Calculated properties

Task: estimate the PBEsol result for NaBaPt2P2 (P-6m2, #187) (wavelength: 532, thickness: 10).
Answer: yellowness b* 23, chroma C* 25, share of sunlight that a flat surface absorbs 45 %, transmittance of daylight through a film 10 nm thick 53 %, width of the hyperbolic range of photon energy 0.49 eV and contrast of the reflectance between polarisations at 532 nm 58 points

Q: What does PBEsol give for Pd4In3Ga (Im-3m, #229) (wavelength: 633, thickness: 10)?
A: The yellowness b* is 11, the chroma C* is 11, the share of sunlight that a flat surface absorbs is 32 %, the transmittance of daylight through a film 10 nm thick is 44 %, the width of the hyperbolic range of photon energy is 0.00 eV and the contrast of the reflectance between polarisations at 633 nm is 0 points.

Task: estimate the PBEsol result for Sr2ThS3 (C2/m, #12) (wavelength: 633, thickness: 200).
Answer: yellowness b* -6, chroma C* 8, share of sunlight that a flat surface absorbs 55 %, transmittance of daylight through a film 200 nm thick 5 %, width of the hyperbolic range of photon energy 0.00 eV and contrast of the reflectance between polarisations at 633 nm 4 points

Q: What does PBEsol give for PdCu2 (I4/mmm, #139) (wavelength: 850, thickness: 10)?
A: The yellowness b* is 4, the chroma C* is 4, the share of sunlight that a flat surface absorbs is 32 %, the transmittance of daylight through a film 10 nm thick is 28 %, the width of the hyperbolic range of photon energy is 0.00 eV and the contrast of the reflectance between polarisations at 850 nm is 2 points.

Q: What does PBEsol give for LiMg2In2 (Cmcm, #63) (wavelength: 300, thickness: 10)?
A: The yellowness b* is 0.00, the chroma C* is 0.00, the share of sunlight that a flat surface absorbs is 19 %, the transmittance of daylight through a film 10 nm thick is 16 %, the width of the hyperbolic range of photon energy is 0.00 eV and the contrast of the reflectance between polarisations at 300 nm is 2 points.

Q: What does PBEsol give for NaTl2Bi (Fm-3m, #225) (wavelength: 300, thickness: 10)?
A: The yellowness b* is -5, the chroma C* is 5, the share of sunlight that a flat surface absorbs is 36 %, the transmittance of daylight through a film 10 nm thick is 10 %, the width of the hyperbolic range of photon energy is 0.00 eV and the contrast of the reflectance between polarisations at 300 nm is 0 points.

Q: What does PBEsol give for CaMg4Pd (Cmcm, #63) (wavelength: 532, thickness: 10)?
A: The yellowness b* is 2, the chroma C* is 2, the share of sunlight that a flat surface absorbs is 19 %, the transmittance of daylight through a film 10 nm thick is 35 %, the width of the hyperbolic range of photon energy is 0.00 eV and the contrast of the reflectance between polarisations at 532 nm is 5 points.

Q: What does PBEsol give for half-Heusler LiAuSb (wavelength: 633, thickness: 10)?
A: The yellowness b* is 30, the chroma C* is 40, the share of sunlight that a flat surface absorbs is 37 %, the share of daylight that a film 10 nm thick passes is 73 % and the width of the hyperbolic range of photon energy is 0.00 eV.

Q: What does r2SCAN give for Li25Lu6Ir5 (P4/mmm, #123) (wavelength: 633, thickness: 10)?
A: The yellowness b* is 17, the chroma C* is 17, the share of sunlight that a flat surface absorbs is 26 %, the transmittance of daylight through a film 10 nm thick is 60 %, the width of the hyperbolic range of photon energy is 0.00 eV and the contrast of the reflectance between polarisations at 633 nm is 3 points.

Task: estimate the PBEsol result for NaSrHg2 (Fm-3m, #225) (wavelength: 800, thickness: 10).
Answer: yellowness b* 43, chroma C* 44, share of sunlight that a flat surface absorbs 23 %, transmittance of daylight through a film 10 nm thick 72 %, width of the hyperbolic range of photon energy 0.00 eV and contrast of the reflectance between polarisations at 800 nm 0 points

Task: estimate the PBEsol result for Na2Au2Sn (R-3m) (wavelength: 633, thickness: 10).
Answer: yellowness b* 8, chroma C* 10, share of sunlight that a flat surface absorbs 33 %, transmittance of daylight through a film 10 nm thick 26 %, width of the hyperbolic range of photon energy 0.00 eV and contrast of the reflectance between polarisations at 633 nm 11 points

Q: What does r2SCAN give for ZrB12 (zirconium dodecaboride) (Fm-3m, #225) (wavelength: 633, thickness: 10)?
A: The yellowness b* is -12, the chroma C* is 12, the share of sunlight that a flat surface absorbs is 42 %, the transmittance of daylight through a film 10 nm thick is 61 %, the width of the hyperbolic range of photon energy is 0.00 eV and the contrast of the reflectance between polarisations at 633 nm is 0 points.

Q: What does PBEsol give for Ba2PdTe4 (Immm, #71) (wavelength: 633, thickness: 10)?
A: The yellowness b* is -2, the chroma C* is 3, the share of sunlight that a flat surface absorbs is 64 %, the share of daylight that a film 10 nm thick passes is 51 % and the width of the hyperbolic range of photon energy is 1.07 eV.

Task: estimate the PBEsol result for ThCoSi (I41md) (wavelength: 633, thickness: 10).
Answer: yellowness b* 3, chroma C* 3, share of sunlight that a flat surface absorbs 41 %, transmittance of daylight through a film 10 nm thick 24 %, width of the hyperbolic range of photon energy 0.00 eV and contrast of the reflectance between polarisations at 633 nm 9 points

Task: estimate the PBEsol result for MgHgCd (I4mm, #107) (wavelength: 300, thickness: 10).
Answer: yellowness b* 0.00, chroma C* 0.00, share of sunlight that a flat surface absorbs 18 %, transmittance of daylight through a film 10 nm thick 14 %, width of the hyperbolic range of photon energy 0.00 eV and contrast of the reflectance between polarisations at 300 nm 2 points

Q: What does r2SCAN give for Pd5In4Ga (P4/mmm, #123) (wavelength: 800, thickness: 10)?
A: The yellowness b* is 4, the chroma C* is 5, the share of sunlight that a flat surface absorbs is 30 %, the transmittance of daylight through a film 10 nm thick is 44 %, the width of the hyperbolic range of photon energy is 0.00 eV and the contrast of the reflectance between polarisations at 800 nm is 2 points.

Q: What does r2SCAN give for NaNb3S6 (P-31m) (wavelength: 555, thickness: 200)?
A: The yellowness b* is -10, the chroma C* is 11, the share of sunlight that a flat surface absorbs is 68 %, the transmittance of daylight through a film 200 nm thick is 4 %, the width of the hyperbolic range of photon energy is 0.42 eV and the contrast of the reflectance between polarisations at 555 nm is 6 points.

Q: What does PBEsol give for MgPt2In (Fm-3m) (wavelength: 633, thickness: 10)?
A: The yellowness b* is -2, the chroma C* is 5, the share of sunlight that a flat surface absorbs is 30 %, the transmittance of daylight through a film 10 nm thick is 38 %, the width of the hyperbolic range of photon energy is 0.00 eV and the contrast of the reflectance between polarisations at 633 nm is 0 points.

Task: estimate the PBEsol result for Sr2PdSiC6 (P-6m2) (wavelength: 633, thickness: 10).
Answer: yellowness b* 24, chroma C* 24, share of sunlight that a flat surface absorbs 43 %, transmittance of daylight through a film 10 nm thick 64 %, width of the hyperbolic range of photon energy 0.51 eV and contrast of the reflectance between polarisations at 633 nm 42 points

Q: What does r2SCAN give for Sr2CuZnSi2 (P-6m2, #187) (wavelength: 633, thickness: 10)?
A: The yellowness b* is 10, the chroma C* is 13, the share of sunlight that a flat surface absorbs is 49 %, the transmittance of daylight through a film 10 nm thick is 37 %, the width of the hyperbolic range of photon energy is 0.31 eV and the contrast of the reflectance between polarisations at 633 nm is 16 points.

Task: estimate the r2SCAN+rVV10 result for Lu2Ir2Al (Immm) (wavelength: 633, thickness: 10).
Answer: yellowness b* 6, chroma C* 7, share of sunlight that a flat surface absorbs 46 %, transmittance of daylight through a film 10 nm thick 37 %, width of the hyperbolic range of photon energy 0.00 eV and contrast of the reflectance between polarisations at 633 nm 25 points

Task: estimate the PBEsol result for NaHg3 (P63/mmc, #194) (wavelength: 800, thickness: 10).
Answer: yellowness b* -4, chroma C* 4, share of sunlight that a flat surface absorbs 29 %, transmittance of daylight through a film 10 nm thick 18 %, width of the hyperbolic range of photon energy 0.00 eV and contrast of the reflectance between polarisations at 800 nm 12 points

Q: What does r2SCAN+rVV10 give for Ac2SnTe4Se3 (Ama2, #40) (wavelength: 633, thickness: 10)?
A: The yellowness b* is -4, the chroma C* is 8, the share of sunlight that a flat surface absorbs is 46 %, the transmittance of daylight through a film 10 nm thick is 60 %, the width of the hyperbolic range of photon energy is 1.67 eV and the contrast of the reflectance between polarisations at 633 nm is 29 points.

Task: estimate the PBEsol result for Li7Lu2Ir3 (P4/mmm, #123) (wavelength: 633, thickness: 10).
Answer: yellowness b* 10, chroma C* 11, share of sunlight that a flat surface absorbs 34 %, transmittance of daylight through a film 10 nm thick 44 %, width of the hyperbolic range of photon energy 0.00 eV and contrast of the reflectance between polarisations at 633 nm 1 points

Q: What does PBEsol give for Li2Cd2Sn (P4/mbm, #127) (wavelength: 300, thickness: 10)?
A: The yellowness b* is 1, the chroma C* is 2, the share of sunlight that a flat surface absorbs is 20 %, the transmittance of daylight through a film 10 nm thick is 19 %, the width of the hyperbolic range of photon energy is 0.00 eV and the contrast of the reflectance between polarisations at 300 nm is 15 points.

Task: estimate the r2SCAN result for Ca3Pd2PtP3 (P-62m, #189) (wavelength: 865, thickness: 10).
Answer: yellowness b* 7, chroma C* 7, share of sunlight that a flat surface absorbs 47 %, transmittance of daylight through a film 10 nm thick 56 %, width of the hyperbolic range of photon energy 0.36 eV and contrast of the reflectance between polarisations at 865 nm 57 points

Q: What does PBEsol give for MgIr4 (I4/m, #87) (wavelength: 633, thickness: 10)?
A: The yellowness b* is -1, the chroma C* is 1, the share of sunlight that a flat surface absorbs is 31 %, the transmittance of daylight through a film 10 nm thick is 8 %, the width of the hyperbolic range of photon energy is 0.00 eV and the contrast of the reflectance between polarisations at 633 nm is 3 points.

Task: estimate the PBEsol result for NaMo2S4 (R-3m) (wavelength: 633, thickness: 10).
Answer: yellowness b* -5, chroma C* 5, share of sunlight that a flat surface absorbs 54 %, transmittance of daylight through a film 10 nm thick 54 %, width of the hyperbolic range of photon energy 0.00 eV and contrast of the reflectance between polarisations at 633 nm 12 points

Task: estimate the PBE result for low-temperature covellite (cupric sulfide) (wavelength: 633, thickness: 10).
Answer: yellowness b* 2, chroma C* 12, share of sunlight that a flat surface absorbs 62 %, transmittance of daylight through a film 10 nm thick 53 %, width of the hyperbolic range of photon energy 0.92 eV and contrast of the reflectance between polarisations at 633 nm 26 points

Q: What does PBEsol give for YTh3C2 (R3m, #160) (wavelength: 633, thickness: 10)?
A: The yellowness b* is 5, the chroma C* is 5, the share of sunlight that a flat surface absorbs is 38 %, the transmittance of daylight through a film 10 nm thick is 29 %, the width of the hyperbolic range of photon energy is 0.00 eV and the contrast of the reflectance between polarisations at 633 nm is 6 points.

Task: estimate the PBEsol result for NiAs-type PtSb (wavelength: 1064, thickness: 10).
Answer: yellowness b* 9, chroma C* 9, share of sunlight that a flat surface absorbs 29 %, transmittance of daylight through a film 10 nm thick 25 %, width of the hyperbolic range of photon energy 0.00 eV and contrast of the reflectance between polarisations at 1064 nm 9 points

Q: What does PBEsol give for Th2MgSi2 (P4/mbm) (wavelength: 633, thickness: 10)?
A: The yellowness b* is -2, the chroma C* is 3, the share of sunlight that a flat surface absorbs is 40 %, the transmittance of daylight through a film 10 nm thick is 17 %, the width of the hyperbolic range of photon energy is 0.00 eV and the contrast of the reflectance between polarisations at 633 nm is 1 points.